First-principles data

With DFT (r2SCAN), we obtain for the (110) facet of tetragonal W4VTa3 (P4/mmm, no. 123) (d_slab = 9.0 Å) a work function Φ of 4.80 eV.

With DFT (r2SCAN), we obtain for the (10-10) facet of rhombohedral HfScP2 (R-3m, no. 166) (d_slab = 4.2 Å) a work function Φ of 3.96 eV.

With DFT-PBEsol, we obtain for the (100) facet of tetragonal Cu2PtCo (I-4m2, no. 119) (d_slab = 7.4 Å) a work function Φ of 4.97 eV.

With DFT-PBEsol, we obtain for the (010) facet of orthorhombic Cr2W3V3 (Immm, no. 71) (d_slab = 4.3 Å) a work function Φ of 4.74 eV.

Calculations on the (100) surface of Fe3Pt (I4/mmm) (7.3 Å film) with DFT (r2SCAN) yield a work function Φ of 4.39 eV.

With DFT-PBEsol, we obtain for the (010) facet of orthorhombic TiHfSi (Pnma, no. 62) (d_slab = 5.5 Å) a work function Φ of 3.59 eV.

With TM, we obtain for a neutral B-on-Se antisite in a sheet of BSe (36-atom cell) (remark: doubtful) a work function Φ of 5.63 eV.

Calculations on the (11-20) facet of rhombohedral HfYN2 (R-3m, no. 166) (d_slab = 8.2 Å) with r²SCAN+SOC yield a work function Φ of 2.83 eV.

With DFT (r2SCAN), we obtain for the (001) facet of monoclinic Mo2Ge3 (C2/m, no. 12) (d_slab = 8.0 Å) a work function Φ of 4.69 eV.

Calculations on the (110) facet of tetragonal MoV2Nb (P4/mmm, no. 123) (d_slab = 8.7 Å) with DFT-PBEsol yield a work function Φ of 4.61 eV.

Calculations on the (110) surface of Heusler ScPd2Sn (Fm-3m) (9.2 Å film) with hybrid DFT (HSE06) yield a work function Φ of 3.97 eV.

Calculations on the (11-20) facet of rhombohedral CoW (R-3m, no. 166) (d_slab = 4.0 Å) with hybrid DFT (HSE06) yield a work function Φ of 4.01 eV.

With DFT (LDA), we obtain for the (110) surface of Ta4Rh (I4/m) (5.0 Å film) a work function Φ of 3.71 eV.

Calculations on the (001) facet of monoclinic InCuAu3 (P2_1/c, no. 14) (d_slab = 8.3 Å) with DFT (r2SCAN) yield a work function Φ of 4.48 eV.

Calculations on the (11-20) facet of rhombohedral VTaHfC2 (R3m, no. 160) (d_slab = 9.3 Å) with vdW-DF3-opt1 yield a work function Φ of 3.60 eV.

With hybrid DFT (HSE06), we obtain for the (11-20) facet of rhombohedral Al2IrLa (R3m, no. 160) (d_slab = 4.4 Å) a work function Φ of 2.90 eV.

With BEEF-vdW, we obtain for the (101) facet of tetragonal ScBaAs (P4/nmm, no. 129) (d_slab = 4.0 Å) a work function Φ of 3.23 eV.

Calculations on the (100) facet of tetragonal Ga2Rh2Y (P4/nmm, no. 129) (d_slab = 8.4 Å) with DFT (LDA) yield a work function Φ of 4.01 eV.

With hybrid DFT (HSE06), we obtain for a (101)-oriented film of PtIr2Ti3 (~11 Å thick ({301} of the parent tetragonal lattice), outermost Ir replaced by Ni) a work function Φ of 4.40 eV.

Calculations on a (110)-oriented film of AgAu3Sc2 (thickness: approx. 12 Å) with hybrid DFT (HSE06) yield a work function Φ of 4.22 eV.

Calculations on the (001) surface of HfPdAu2 (Pmmn) (5.0 Å film) with DFT (r2SCAN) (remark: doubtful) yield a work function Φ of 4.62 eV.

Calculations on the (001) facet of monoclinic Pd5Pt2 (C2/m, no. 12) (d_slab = 18.2 Å) with BEEF-vdW yield a work function Φ of 5.01 eV.

With hybrid DFT (HSE06), we obtain for the (11-20) surface of FeIr2Pd (R-3m) (5.4 Å film) (remark: doubtful) a work function Φ of 4.84 eV.

Calculations on the (001) facet of tetragonal Co8Ir (I4/mmm, no. 139) (d_slab = 7.0 Å) with hybrid DFT (HSE06) (remark: doubtful: the cells may be in different spin or electronic states, so their differences needn't come from the stated change) yield a work function Φ of 4.19 eV.